Formula	Space group	System	Functional	Result
Cs2AgNiF6	C2/m	-	r²SCAN+U	total magnetic moment per atom 0.10 μB per atom
NiBeSi	Pnma	non-spin-polarized	DFT-r2SCAN	heat of formation -0.29 eV atom⁻¹